Simulation summary

Formula & Symmetry & experimental value & Method & Enthalpy of formation [eV/atom] \\
\hline
ThSbTe2 & Amm2 & - & rev-vdW-DF2 & -0.84 \\
LiBH3 & C2/m & - & DFT-r2SCAN & -0.37 \\
HfNF & P4/nmm & - & DFT-HSE06 & -2.56 \\
Ni2Be2Al & I4/mmm & - & DFT-r2SCAN & -0.21 \\
defect stannite zinc indium selenide & - & - & r2SCAN+rVV10 & -0.74 \\
Ti3Ni16Ru4P6 & R3m & - & DFT-r2SCAN & -0.56 \\
Hg2AsCl & Pmma & - & r2SCAN+D4 & -0.36 \\
Ba2Ni9B6 & R-3c & - & DFT-r2SCAN & -0.32 \\
Ge2BrF3 & P-3m1 & - & r2SCAN+rVV10 & -1.76 \\
YRhGeH & P4/nmm & - & DFT-r2SCAN & -0.92 \\
ZrNiGe & Pnma & - & DFT-r2SCAN & -0.82 \\
germanium dihydride (GeH2) & Cmcm & - & r2SCAN+rVV10 & 0.11 \\
K3AuTe2 & R-3c & - & r2SCAN+rVV10 & -0.98 \\
ScNiP & Pnma & - & DFT-r2SCAN & -1.28 \\
NaCuCO3 & P21/m & - & r2SCAN+rVV10 & -1.46 \\
Nb3Ga2 & P4/mbm & - & r2SCAN+rVV10 & -0.46 \\
NaLiTe2 & Pmma & - & r2SCAN+rVV10 & -0.78 \\
ilmenite-type lithium metatantalate & - & LiTaO3 (hexagonal, R3c): formation enthalpy -1419.2 kJ/mol (298 K) & PBE0 & -2.77 \\
CuGaGeTe4 & I-4 & - & r2SCAN+rVV10 & -0.20 \\
RbK3S6 & Cm & - & r2SCAN+rVV10 & -0.97 \\
thallium tetrachloroaurate (TlAuCl4) & C2/c & - & optB86b-vdW & -0.75 \\
Pa2CS3 & Ibam & - & r2SCAN+rVV10 & -1.51 \\
ThMn2Al3 & P6/mmm & - & DFT-PBE & -0.30 \\
calcium fluoride hydride (CaHF) & P4/nmm & - & DFT-r2SCAN & -2.44 \\